compound, symmetry, system, experiment, functional, remark, result
MgCaGe₂Si₂, #160, -3% strain applied along the [1-100] axis, -, DFT (PBEsol), -, "density of states within about 0.2 eV of the Fermi energy 0.217 states/eV per atom; strain energy Es 5.982 meV/atom; uniaxial stress (+ tensile, − compressive) -3.000 GPa"
Hf3Co3GeSi2, P-6, on the lattice of Ti3Co3GeSi2, -, WC, -, density of states within about 0.2 eV of the Fermi energy 0.602 states/eV per atom
nickel vanadium silicide Ni₂VSi, #25, -, -, DFT (PBE), -, density of states within about 0.2 eV of the Fermi energy 0.748 states/eV per atom; average Fermi velocity 2.604 10⁵ m/s; arithmetic mean of the Voigt and Reuss shear moduli 57.76 GPa; aggregate Young's modulus Y (VRH) 157.9 GPa; isotropic Poisson ratio (VRH) 0.367; longitudinal acoustic velocity (polycrystalline average) 6.269 km s⁻¹
SnCdSeTe, #156, same cell size and shape as CdZnSeTe, -, DFT (r2SCAN), -, density of states within about 0.2 eV of the Fermi energy 0.182 states/eV per atom; average Fermi velocity 5.177 10⁵ m/s
hafnium vanadium nitride Hf₂VN₃, #139, same cell size and shape as Hf₂ZrN₃, -, DFT (r2SCAN), doubtful, density of states within about 0.2 eV of the Fermi energy 0.255 states/eV per atom
vanadium telluride VTe₂, -, "two-dimensional (2D) nanosheet, same cell size and shape as CrTe₂", -, DFT (PBE), doubtful, density of states within about 0.2 eV of the Fermi energy 0.647 states/eV per atom; electron spin polarization in an energy window around EF 60.68 %
SnWSe4, P2/m, -, -, rSCAN, -, density of states within about 0.2 eV of the Fermi energy 0.339 states/eV per atom
CaCuAlSb2, P3m1, -0.75% biaxial strain in the (0001) plane, -, DFT (PBEsol), -, density of states within about 0.2 eV of the Fermi energy 0.120 states/eV per atom; strain energy Es 1.368 meV/atom; average in-plane stress (tensile positive) -1.022 GPa
BaNbMnP2, I-4m2, -, -, DFT (PBEsol), -, density of states within about 0.2 eV of the Fermi energy 0.527 states/eV per atom; electron spin polarization in an energy window around EF -25.11 %; maximum local spin moment 2.254 μB
titanium molybdenum sulfide TiMoS₄, #187, -, -, LDA (VWN), doubtful, density of states within about 0.2 eV of the Fermi energy 0.207 states/eV per atom
fluorite-type Al₂Au, -, -, melting point = 1333 K (CaF2 type), DFT (PBEsol), -, density of states within about 0.2 eV of the Fermi energy 0.301 states/eV per atom; average Fermi velocity 10.96 10⁵ m/s; m.p. 1209 K
Si₅C₃, #160, -, -, r²SCAN+D3(BJ), -, density of states within about 0.2 eV of the Fermi energy 0.265 states/eV per atom
Ir3Te5Se, Cm, +1.6% biaxial strain in the (010) plane, -, LAK, -, density of states within about 0.2 eV of the Fermi energy 0.192 states/eV per atom; strain energy Es 6.564 meV/atom; average in-plane stress (tensile positive) 2.638 GPa
MgAl, Fd-3m, -, -, DFT (PBE), -, density of states within about 0.2 eV of the Fermi energy 0.416 states/eV per atom; average Fermi velocity 10.08 10⁵ m/s
Ti₂SeS, #26, -, -, WC, -, density of states within about 0.2 eV of the Fermi energy 0.531 states/eV per atom
A15 IrMo₃, -, -0.75% equibiaxial strain in (110), -, DFT (PBEsol), -, density of states within about 0.2 eV of the Fermi energy 1.165 states/eV per atom; strain energy Es 2.498 meV/atom; average in-plane stress (tensile positive) -3.410 GPa
Ru-Co-Al compound Ru₃CoAl₆, #156, -, -, DFT (r2SCAN), -, density of states within about 0.2 eV of the Fermi energy 0.483 states/eV per atom
Ag-Bi compound AgBi₃, #65, -, -, DFT (PBE), -, density of states within about 0.2 eV of the Fermi energy 0.553 states/eV per atom; average Fermi velocity 7.711 10⁵ m/s
silver oxide Ag₂O₃, #224, -, -, DFT (PBE), -, density of states within about 0.2 eV of the Fermi energy 0.716 states/eV per atom
Si₃CGe₂, #119, -, -, DFT (LDA), doubtful, density of states within about 0.2 eV of the Fermi energy 0.074 states/eV per atom
tantalum titanium silicide TaTi₃Si₄, #47, -, -, DFT (LDA), -, density of states within about 0.2 eV of the Fermi energy 0.576 states/eV per atom
Ru-Ir compound RuIr, #187, -, -, DFT (LDA), -, "density of states within about 0.2 eV of the Fermi energy 0.910 states/eV per atom; average Fermi velocity 5.335 10⁵ m/s; Drude ħω_p (rms average over x, y and z) 8.198 eV; in-plane Drude plasma frequency 8.245 eV; free-carrier plasma energy in the c direction 8.102 eV; direction-averaged resistivity scaling figure of merit (ρ0λ) 4.970 10⁻¹⁶ Ω m²"
platinum tin tungsten selenide PtSnWSe₆, #156, under 0.5 GPa, -, rev-vdW-DF2, -, density of states within about 0.2 eV of the Fermi energy 0.205 states/eV per atom
Nb₂CSi, #59, under 3 GPa, -, DFT (PBE), -, density of states within about 0.2 eV of the Fermi energy 0.587 states/eV per atom
L12 Ni3Fe, Pm-3m, -, "ordered moment = 2.97 μB (Cu3Au type, for Fe, ordered, neutron diffraction)", rev-vdW-DF2, -, density of states within about 0.2 eV of the Fermi energy 0.785 states/eV per atom; average Fermi velocity 3.048 10⁵ m/s; electron spin polarization in an energy window around EF -61.13 %; maximum local spin moment 2.830 μB
gallium ruthenium carbide Ga₃RuC₄, #71, -, -, vdW-DF, -, density of states within about 0.2 eV of the Fermi energy 0.175 states/eV per atom
lead germanide PbGe, #186, +0.75% equibiaxial strain in (11-20), -, LDA (VWN), -, density of states within about 0.2 eV of the Fermi energy 0.196 states/eV per atom; average Fermi velocity 4.864 10⁵ m/s
zirconium telluride ZrTe₂, -, two-dimensional (2D) nanosheet, -, PW91, -, density of states within about 0.2 eV of the Fermi energy 0.296 states/eV per atom
HfTiN2, P4/nmm, -, -, DFT (r2SCAN), -, density of states within about 0.2 eV of the Fermi energy 0.376 states/eV per atom
SiSbBr, #156, same cell size and shape as SiSbI, -, rev-vdW-DF2, doubtful, density of states within about 0.2 eV of the Fermi energy 0.277 states/eV per atom
RuCoGeSi, #99, -3% equibiaxial strain in (110), -, DFT (LDA), -, density of states within about 0.2 eV of the Fermi energy 0.700 states/eV per atom; average Fermi velocity 2.337 10⁵ m/s; strain energy Es 35.61 meV/atom; average in-plane stress (tensile positive) -16.25 GPa
Fe-Co-Pt compound Fe₂Co₃Pt, #65, -, -, DFT (PBEsol), -, density of states within about 0.2 eV of the Fermi energy 0.864 states/eV per atom; electron spin polarization in an energy window around EF -63.79 %; maximum local spin moment 2.728 μB